formula	space group	system	theory	remark	result
LaNiO3	R-3c	Rh substituting for Ni, 25% Rh	DFT (r2SCAN)	doubtful	electronic density of states near the Fermi level (within about 0.4 eV) 0.308 states/eV per atom; spin polarization near EF 56.81 %; total spin magnetic moment of the cell 3 Bohr magnetons
SrCa3Zn8	P3m1, trigonal	V_Zn^{×} defect (site 1 of 4), 36-atom cell	DFT (PBEsol)	-	electronic density of states near the Fermi level (within about 0.4 eV) 0.504 states/eV per atom
Sc3SnO	Pm-3m	C substituting for O, 1 in 8	DFT (r2SCAN)	-	electronic density of states near the Fermi level (within about 0.4 eV) 0.873 states/eV per atom
Hf4ZnN2S	P-6m2, hexagonal	O_N defect, 1 in 8	hybrid DFT (HSE06)	-	electronic density of states near the Fermi level (within about 0.4 eV) 0.261 states/eV per atom
ScPtIn2	Cmcm, orthorhombic	Ga_In defect, 1 in 16	DFT (r2SCAN)	-	electronic density of states near the Fermi level (within about 0.4 eV) 0.401 states/eV per atom
Nb7Mo	P4/mmm	neutral Mo-on-Nb antisite (site 1 of 4), 32-atom cell	HSEsol	-	electronic density of states near the Fermi level (within about 0.4 eV) 1.049 states/eV per atom
V4GaC2	Cmcm, orthorhombic	Cd_Ga defect, 1 in 6	DFT (LDA)	-	electronic density of states near the Fermi level (within about 0.4 eV) 0.658 states/eV per atom
HfCoAl	P31m, trigonal	Zn_Co defect (9-fold site), 1 in 9	hybrid DFT (HSE06)	-	electronic density of states near the Fermi level (within about 0.4 eV) 0.435 states/eV per atom
Mg6InAl	P4/mmm	Cd substituting for Mg (next to 4 In and 8 Mg), 1 in 24	r²SCAN+rVV10	-	electronic density of states near the Fermi level (within about 0.4 eV) 0.389 states/eV per atom
Rh3CuAl4	Pmmm	neutral Cu vacancy, 32-atom cell	BEEF-vdW	-	electronic density of states near the Fermi level (within about 0.4 eV) 0.382 states/eV per atom
NbMo3SSe7	P3m1, trigonal	-	DFT (r2SCAN)	-	electronic density of states near the Fermi level (within about 0.4 eV) 0.207 states/eV per atom
Fe5Si3	P63/mcm	Sb substituting for Fe (15-fold site), 1 in 20	hybrid DFT (HSE06)	-	electronic density of states near the Fermi level (within about 0.4 eV) 0.240 states/eV per atom; spin polarization near EF -31.16 %; largest single-site spin moment (m_max) 2.712 Bohr magnetons
Sc2Cu4Ga3Al	P-4m2, tetragonal	Ni_Cu defect (site 1 of 3), 1 in 16	DFT (PBEsol)	-	electronic density of states near the Fermi level (within about 0.4 eV) 0.535 states/eV per atom
La2CoAl8	P4/mmm, tetragonal	-	r²SCAN+rVV10+SOC	-	electronic density of states near the Fermi level (within about 0.4 eV) 0.328 states/eV per atom
L12 Fe3Ga	-	Si_Fe defect, 1 in 24	hybrid DFT (HSE06)	doubtful: the cells may differ in a second way, such as a distortion that only some of them made, so their differences needn't come from the stated change	electronic density of states near the Fermi level (within about 0.4 eV) 0.352 states/eV per atom; spin polarization near EF -34.70 %; total spin magnetic moment of the cell 65.64 Bohr magnetons; largest single-site spin moment (m_max) 3.156 Bohr magnetons
L10 NbIr	-	Ta_Ir defect, 1 in 16	DFT (r2SCAN)	-	electronic density of states near the Fermi level (within about 0.4 eV) 0.690 states/eV per atom
RhZn7	Fm-3m	neutral Zn vacancy (next to 12 Zn), 32-atom cell	DFT (PBEsol)	-	electronic density of states near the Fermi level (within about 0.4 eV) 0.360 states/eV per atom
LaScAgGa	F-43m	neutral Ag vacancy, 32-atom cell	r²SCAN+SOC	-	electronic density of states near the Fermi level (within about 0.4 eV) 0.803 states/eV per atom
YScSe2	R-3m, rhombohedral	Cl_Se defect, 1 in 14	DFT (LDA)	-	electronic density of states near the Fermi level (within about 0.4 eV) 0.583 states/eV per atom
Ta6Nb	R-3, rhombohedral	Nb_Ta^{×} defect, 35-atom cell	DFT (r2SCAN)	-	electronic density of states near the Fermi level (within about 0.4 eV) 1.297 states/eV per atom
molybdenum monophosphide	P3m1, trigonal	In_Mo defect, 1 in 18	DFT (LDA)	-	electronic density of states near the Fermi level (within about 0.4 eV) 0.409 states/eV per atom
Pb2Sn3HgTe6	P-1, triclinic	-	DFT (LDA)	-	electronic density of states near the Fermi level (within about 0.4 eV) 0.294 states/eV per atom
Pt3NiSe8	R-3m, rhombohedral	Cl_Se defect (next to 3 Pt), 1 in 32	DFT (r2SCAN)	-	electronic density of states near the Fermi level (within about 0.4 eV) 0.249 states/eV per atom
Ba7BiSb2O2	I4/mmm	neutral O vacancy, 24-atom cell	hybrid DFT (HSE06)	-	electronic density of states near the Fermi level (within about 0.4 eV) 0.565 states/eV per atom
MgPd2Ga	P4/mmm, tetragonal	-	optB86b-vdW	doubtful	electronic density of states near the Fermi level (within about 0.4 eV) 0.365 states/eV per atom
Co6NiGe4	P3m1, trigonal	V_Co^{×} defect (site 5 of 6), 33-atom cell	DFT (PBEsol)	-	electronic density of states near the Fermi level (within about 0.4 eV) 1.049 states/eV per atom; spin polarization near EF -28.52 %; total spin magnetic moment of the cell 7.474 Bohr magnetons; largest single-site spin moment (m_max) 1.015 Bohr magnetons
Ta6Nb2CN3	P2/m, monoclinic	-	DFT (PBEsol)	-	electronic density of states near the Fermi level (within about 0.4 eV) 0.385 states/eV per atom
dizirconium silicide	P31m, trigonal	Ga_Si defect (site 1 of 2), 1 in 9	DFT (PBEsol)	-	electronic density of states near the Fermi level (within about 0.4 eV) 0.874 states/eV per atom
Ni6Ga8Al	R-3, rhombohedral	-	HLE17	-	electronic density of states near the Fermi level (within about 0.4 eV) 0.275 states/eV per atom
Ti2Mo2S7Te	P3m1	-	rVV10	-	electronic density of states near the Fermi level (within about 0.4 eV) 0.378 states/eV per atom; spin polarization near EF 14.25 %; largest single-site spin moment (m_max) 0.430 Bohr magnetons
W2B	I4/mcm	Se substituting for B, 1 in 8	hybrid DFT (HSE06)	-	electronic density of states near the Fermi level (within about 0.4 eV) 0.422 states/eV per atom
TiTa2VSi8	C2, monoclinic	-	DFT (r2SCAN)	-	electronic density of states near the Fermi level (within about 0.4 eV) 0.423 states/eV per atom